Calculated properties

Task: estimate the PBE result for a neutral missing tantalum atom in TaMo in Cmmm, no. 65 (Ta-rich environment, 32 atoms per supercell) (remark: doubtful: it includes the strain energy of another functional's geometry).
Answer: E_f 3.3 eV

Q: What does SevenNet-l3i5 (machine-learned potential) give for Zr2CoNi3Si4 in C222, no. 21?
A: The Debye temperature from elastic constants is 419.1 K.

Q: What does PBE give for the (001) surface of MnFe6 in C2/m (16.9 Å film) (remark: doubtful)?
A: The density of electronic states g(E) within roughly 0.2 eV on either side of the Fermi level is 1.230 states/eV per atom, the electron spin polarization in an energy window around E_F is -4.03 % and the highest spin moment of any atom is 2.714 μB.

Task: estimate the LDA result for a (11-20)-oriented surface of In2Ga2PAs3 in R3m, no. 160 (thickness t = 8.2 Å).
Answer: conduction band minimum below the vacuum level 4.2 eV

Task: estimate the PBE+D3(BJ) result for an antimony dopant on a tungsten site in NbWS2Se2 in P-6m2, no. 187 (x_Sb = 11.1%).
Answer: lattice parameter a 3.317 Å, c lattice constant 12.21 Å, avg. dopant–NN distance (6 neighbors) 2.686 Å and relative change in volume per atom 1.149 %

Q: What does PBE give for a (010)-oriented surface of ordered W0.5Mo0.5 in Cmmm, no. 65 (thickness t = 4.5 Å)?
A: The E_surf is 2.9 J/m^2.

Q: What does HSE06 give for a two-dimensional structure of GeS (germanium monosulfide)?
A: The calculated band gap is 2.4 eV.

Q: What does PBEsol give for SrSnO2 in P2_1/c, no. 14?
A: The calculated band gap is 1.5 eV.

Task: estimate the revPBE+D3(BJ) result for a (110)-oriented surface of SnSeS in Imma, no. 74 (thickness t = 10.6 Å).
Answer: conduction band minimum below the vacuum level 5.0 eV

Task: estimate the PBE+D3(BJ) result for a two-dimensional structure of ScSbSeTe2 in Cm, no. 8 (2-layer stack).
Answer: conduction band minimum below the vacuum level 4.6 eV

Task: estimate the LDA result for Mo substituting for Re in ReNCl4 in I4 (1 in 4) (remark: doubtful: it includes the strain energy of another functional's geometry).
Answer: energy of substitution 0.0 eV

Q: What does r²SCAN+D3(BJ) give for a chlorine dopant on a sulfur site (site 2 of 2) in Sn3S2Se4 in P3m1, no. 156 (x_Cl = 25%) (remark: doubtful)?
A: The net spin magnetization integrated over the cell is 0.278 μB and the highest spin moment of any atom is 0.067 μB.